{"formula": "trigonal Ag1 Au3 In2 Sn3", "sg": "No. 156", "xc": "r²SCAN+rVV10", "formation energy [eV per atom]": -0.2}
{"formula": "tetragonal Cu1 Sb1 Sn1", "sg": "No. 107", "xc": "DFT (LDA)", "remark": "doubtful: it includes the strain energy of another functional's geometry", "formation energy [eV per atom]": 0.2}
{"formula": "HgSbP", "sg": "R3m", "xc": "vdW-DF-C09", "formation energy [eV per atom]": 0.1}
{"formula": "rhombohedral As1 Cl3 H4 Pb1", "sg": "No. 146", "xc": "DFT-PBEsol", "formation energy [eV per atom]": -0.5}
{"formula": "rhombohedral N1 Sr2", "sg": "No. 166", "xc": "optB88-vdW", "remark": "doubtful: it includes the strain energy of another functional's geometry", "formation energy [eV per atom]": -0.7}
{"formula": "FeGa2", "sg": "P4/mmm", "xc": "optB88-vdW", "remark": "not the ground state; doubtful", "formation energy [eV per atom]": -0.1}
{"formula": "cubic Fe1 Mn1 Sn1 V1", "sg": "No. 216", "xc": "hybrid DFT (HSE06)", "remark": "doubtful: it includes the strain energy of another functional's geometry", "formation energy [eV per atom]": 0.6}
{"formula": "triclinic Be2 Hg1 S1 Te4 Zn2", "sg": "No. 1", "xc": "DFT (r2SCAN)", "formation energy [eV per atom]": -0.5}